First-principles data

B20 cobalt monosilicide, (0 0 1) facet, 17.7 Å slab by LDA (remark: doubtful: it includes the strain energy of another functional's geometry) -> surface energy 2.4 J m-2
orthorhombic tantala (Cmmm), (1 1 0) facet, 7.3 Å slab by GGA-PBEsol -> surface energy 0.7 J m-2
trigonal AlBN<sub>2</sub> (P3m1), (11-20) facet, 5.7 Å slab by PBEsol+D3(BJ) (remark: doubtful: it includes the strain energy of another functional's geometry) -> surface energy 1.3 J m-2
hexagonal nickel(II) telluride, (10-10) facet, 13.8 Å slab by revPBE (remark: doubtful: it includes the strain energy of another functional's geometry) -> surface energy 0.3 J m-2
RuRhO4 (P21/c), (001) surface, 10.3 Å film by MACE-MPA-0 (machine-learned potential) -> surface energy 1.3 J m-2
zinc-blende GaP (F-43m), (110) surface, 11.5 Å film by LDA -> surface energy 1.0 J m-2; vs lab value: surface energy 1.9 J/m² (zinc-blende, (110) face)
antifluorite magnesium stannide (Fm-3m), (1 1 1) facet, 7.9 Å slab by LDA (remark: doubtful: it includes the strain energy of another functional's geometry) -> surface energy 0.5 J m-2
monoclinic NbTi<sub>2</sub>N<sub>3</sub> (C2/m), (1 0 0) facet, 19.4 Å slab by GGA-PBE -> surface energy 1.2 J m-2
monoclinic Si<sub>2</sub>GeC (Cm), (0 1 0) facet, 6.9 Å slab by GGA-PBEsol -> surface energy 0.8 J m-2
Ti2NP (R-3m), (11-20) surface, 6.4 Å film by GGA-PBE -> surface energy 1.7 J m-2
tetragonal Mg<sub>3</sub>F<sub>2</sub>Br<sub>4</sub> (I4/mmm), (1 0 0) facet, 7.8 Å slab by MACE-MPA-0 (machine-learned potential) -> surface energy 0.0 J m-2
LaY (P3m1), (11-20) surface, 5.5 Å film by GGA-PBE -> surface energy 0.9 J m-2
MoPt2-type Ni<sub>2</sub>V, (1 0 0) facet, 6.3 Å slab by LDA (remark: doubtful: it includes the strain energy of another functional's geometry) -> surface energy 3.2 J m-2
rhombohedral sodium yttrium sulfide (R-3m), (11-20) facet, 6.0 Å slab by GGA-PBE -> surface energy 0.9 J m-2
hexagonal Ta<sub>2</sub>AsP (P-6m2), (11-20) facet, 5.0 Å slab by GGA-PBEsol -> surface energy 2.3 J m-2
rhombohedral RbCsClI (R3m), (11-20) facet, 7.7 Å slab by vdW-DF-cx (remark: doubtful: it includes the strain energy of another functional's geometry) -> surface energy 0.3 J m-2
orthorhombic Ga<sub>2</sub>BAsSb<sub>2</sub> (Imm2), (1 0 0) facet, 4.0 Å slab by PBE+D3(BJ) (remark: doubtful: it includes the strain energy of another functional's geometry) -> surface energy 0.6 J m-2
monoclinic InScN<sub>2</sub> (C2/m), (1 0 0) facet, 9.7 Å slab by PET-OMat-S+D3(BJ) (machine-learned potential) -> surface energy 2.4 J m-2
rhombohedral Ga<sub>5</sub>P<sub>3</sub>As<sub>2</sub> (R3m), (11-20) facet, 5.9 Å slab by r²SCAN -> surface energy 0.9 J m-2
orthorhombic MoW<sub>2</sub> (Cmmm), (0 1 0) facet, 4.8 Å slab by r²SCAN (remark: doubtful: it includes the strain energy of another functional's geometry) -> surface energy 4.2 J m-2
Mn3Pt (P63/mmc), (10-10) surface, 8.9 Å film by GGA-PBE (remark: doubtful: it includes the strain energy of another functional's geometry) -> surface energy 2.6 J m-2
orthorhombic indium monoselenide (Pnnm), (0 1 0) facet, 5.5 Å slab by PBE+D3(BJ) (remark: doubtful: it includes the strain energy of another functional's geometry) -> surface energy 0.5 J m-2
Hf3Sb2S3 (P-62m), (10-10) surface, 12.5 Å film by LDA (remark: doubtful: it includes the strain energy of another functional's geometry) -> surface energy 1.4 J m-2
brookite TiO2 (Pbca), (010) surface, 4.6 Å film by GGA-PBEsol -> surface energy 0.8 J m-2; vs lab value: TiO2 (brookite, Pbca): mean surface energy 1 J/m² (calorimetry)